DFT results

Crystal & System & Theory & Remark & Result \\
\hline
Sn on Ga's site with added H near the interface of amorphous Al2O3 on β-Ga2O3(-201) & 0.5 Å into the β-Ga2O3 from interface 1 & r2SCAN & one site in one model; includes a wider rearrangement of the stack; the same calculation in HSE06 missed its lab check & Fermi-level position of the +2/0 charge-state crossover above the β-Ga2O3 VBM 2.39 eV \\
near-interface O vacancy complexed with 2 F atoms at a-SiO2/β-Ga2O3(-201) & 1.0 Å into the β-Ga2O3 from interface 1 & r2SCAN & one site in one model; the same calculation in HSE06 missed its lab check & Fermi-level position of the +1/0 charge-state crossover above the β-Ga2O3 VBM 0.13 eV \\